With r²SCAN, we obtain for the N-Sr pair (N<sub>O</sub>–Sr<sub>Zr</sub>) in baddeleyite (zirconium dioxide) (O site (3 × Zr, 2.05–2.16 Å), q = -1) (remark: such values missed their lab check, which had only other elements) a Zr 3d XPS binding energy shift from the pristine host (initial-state approximation, one atom 2.4 Å away from the defect center) of -0.58 eV, a Zr 3d XPS binding energy shift from the pristine host (initial-state approximation, one atom 2.6 Å away from the defect center) of -0.36 eV, a Zr 3d XPS binding energy shift from the pristine host (initial-state approximation, one atom 3.5 Å away from the defect center) of -0.06 eV and a Zr 3d XPS binding energy shift from the pristine host (initial-state approximation, one atom 3.8 Å away from the defect center) of -0.47 eV.